DFT results

Q: What does LDA+U give for a substitutional antimony impurity at the platinum site in monoclinic PtCuSr₃O₆ [C2/c] (substituted fraction x = 1/4) (remark: not the ground state)?
A: The net spin moment of the cell is 3 μB and the largest spin moment on one atom is 0.531 μB.

Task: estimate the optPBE-vdW result for a substitutional sulfur impurity at the iodine site (site 2 of 3) in monoclinic tin diiodide (SnI₂) [C2/m] (substituted fraction x = 1/18) (remark: doubtful).
Answer: net spin moment of the cell 0.043 μB and largest spin moment on one atom 0.004 μB

Task: estimate the N12 result for a neutral vacancy on the fluorine sublattice (site 2 of 3) in monoclinic MoLi₂OF₅ [Cm] (27 atoms/cell) (remark: doubtful: the moment doesn't fit the electron count, so bands are partly filled on this k-mesh).
Answer: net spin moment of the cell 2.88 μB and largest spin moment on one atom 1.495 μB

Task: estimate the DFT-PBEsol result for Cu substituting for Mg in MgAl2O4 spinel [Fd-3m] (1 in 8).
Answer: net spin moment of the cell 1 μB and largest spin moment on one atom 0.624 μB

Q: What does PBEsol+SOC give for a neutral vacancy on the magnesium sublattice in rhombohedral Zn₄Mg₃O₇ [R3] (28 atoms/cell)?
A: The net spin moment of the cell is 1.998 μB, the largest spin moment on one atom is 0.253 μB and the largest orbital moment on one atom, in size is 0.005 μB.

Q: What does DFT-PBEsol give for a substitutional zirconium impurity at the bismuth site (site 2 of 2) in triclinic V₂Bi₄O₁₁ [P1̄] (substituted fraction x = 1/8)?
A: The net spin moment of the cell is 1 μB and the largest spin moment on one atom is 0.220 μB.

Task: estimate the BEEF-vdW result for a substitutional iron impurity at the silicon site in wurtzite-derived zinc silicon nitride (substituted fraction x = 1/8).
Answer: net spin moment of the cell 4 μB and largest spin moment on one atom 3.062 μB

Q: What does r2SCAN+rVV10 give for a substitutional phosphorus impurity at the sulfur site (next to 1 Pd and 2 Sn) in monoclinic SnPdS₄ [C2/m] (substituted fraction x = 1/36) (remark: doubtful: the moment doesn't fit the electron count, so bands are partly filled on this k-mesh)?
A: The net spin moment of the cell is 0.750 μB and the largest spin moment on one atom is 0.263 μB.